Simulation summary

We ran SCAN+rVV10 on a Sb-on-Se substitution (SbSe) (site 2 of 3) in trigonal ZrMoSe$_{3}$Te (P3m1) (1/12 substitution) and found that its D(E) averaged from about 0.4 eV below to about 0.4 eV above E$_{F}$ is 0.488 states/eV per atom.